PBEsol run on Sc₂RuIr (space group No. 225) finished: formation energy per atom = -0.8 eV per atom
PET-OMat-S (machine-learned potential) run on Zr2Co2Cu (space group P4/mbm) finished: atomic volume = 16 Å³ per atom
r2SCAN run on Y₂AgZn₄Al₃ (space group No. 21), Mg_{Zn} (site 2 of 3), 1 out of 12 finished: length of lattice vector a = 5.885 Å, unit-cell parameter b = 5.911 Å, lattice parameter c = 10.85 Å, mean dopant-site bond length (CN = 4) = 2.656 Å, relative change in mean atomic volume = 1.575 %
r2SCAN run on V₁₅Rh (space group No. 221), neutral Rh_{V} (site 2 of 4), 32-atom supercell, Rh-rich conditions finished: defect formation energy = -1.9 eV
MACE-MPA-0 (machine-learned potential) run on RuNi₂Cu (space group No. 123) finished: K_0 = 188 GPa
r2SCAN+D3(BJ)-ATM run on RbK₂PtO₄ (100) (space group No. 119), t_film = 12.7 Å (remark: doubtful: it includes the strain energy of another functional's geometry) finished: surface energy = 0.7 J m-2
LDA run on CdHg₂Te₃ (space group No. 22) finished: density of electronic states g(E) within roughly 0.2 eV on either side of the Fermi level = 0.374 states/eV per atom
r2SCAN run on Y₂Mo₂Ge₂C (100) (space group No. 12), t_film = 9.2 Å finished: surface energy = 2.4 J m-2
HSE06 run on LiLa₂O₃H (space group No. 71) finished: computed maximum bandgap in the neighbourhood of the Fermi energy = 3.152 eV, computed E_gap (HOMO-LUMO) = 3.152 eV
r2SCAN+D3(BJ)-ATM run on CaTiO3 (space group Imma), neutral Ti vacancy, 40-atom cell (remark: doubtful: the moment doesn't fit the electron count, so bands are partly filled on this k-mesh) finished: cell spin magnetic moment = 3.828 μB, maximum spin magnetic moment on a single atom = 0.708 μB
EAM (force field) run on Co₃Pd₂Ni₃ (space group No. 47) finished: atomic volume = 12 Å³ per atom
PET-OMAD-S (machine-learned potential) run on Ta2Mo2C3 (space group C2/m) finished: atomic volume = 12 Å³ per atom